First-principles data

an O vacancy with 2 N in place of 2 O beside it near the interface of Al2O3 on GaN(0001), 0.8 Å into the amorphous Al2O3 from interface 1, the Ga face, (0001), of GaN against Al2O3; TASK (remark: one site in one model; one charge is only metastable; the glass itself may hold the carrier; the defect moves or rebonds away from this site; includes a wider rearrangement of the stack; the same calculation in HSE06 missed its lab check); ε(+1/0) − E_VBM, GaN -0.13 eV
interstitial H near the interface of Si3N4 on the polar faces of GaN, 2.5 Å into the GaN from interface 2, the N face, (000-1), of GaN against Si3N4, bonded to 1 N at charge +1, bonded to 2 Ga at charge -1; TASK (remark: one site in one model; a metastable level in HSE06; the H stays a proton, with its electrons on the stack's own atoms; the same calculation in HSE06 missed its lab check); ε(0/-1) − E_VBM, GaN 2.12 eV
near-interface interstitial O atom in the Al2SiO5-on-GaN(0001) stack, 1.3 Å into the amorphous Al2SiO5 from interface 2, the N face, (000-1), of GaN against Al2SiO5, bonded to 2 Al + 1 Si at charge +2, bonded to 3 Al at charge -2; HISS (remark: one site in one model; one charge is only metastable; the glass itself may hold the carrier; the defect moves or rebonds away from this site; the same calculation in HSE06 missed its lab check); ε(+2/+1) − E_VBM, GaN -0.32 eV